Computed values

Ta3Co2Si (Fd-3m, cubic) / DFT (r2SCAN) (remark: the magnetic order is undecided) / largest atomic magnetic moment: 1.06 Bohr magnetons / μ_0M_s: 0.28 T / absolute spin polarisation at the Fermi level: 11 %
ThCr2Si2-type BaCo2As2 / DFT (r2SCAN) / largest atomic magnetic moment: 1.13 Bohr magnetons / μ_0M_s: 0.00 T / absolute spin polarisation at the Fermi level: 0.0 % / magnetic energy difference ΔE = E_other − E_FM (lowest-energy other order): -9 meV per magnetic atom
LiMnF4 (I4_1md, tetragonal) / r2SCAN+U / largest atomic magnetic moment: 3.29 Bohr magnetons / μ_0M_s: 0.70 T / magnetic energy difference ΔE = E_other − E_FM (lowest-energy other order): 3.2 meV per magnetic atom
U2CP (R-3m) / DFT (r2SCAN) / largest atomic magnetic moment: 1.80 Bohr magnetons / μ_0M_s: 0.00 T / absolute spin polarisation at the Fermi level: 0.0 % / magnetic energy difference ΔE = E_other − E_FM (lowest-energy other order): -43 meV per magnetic atom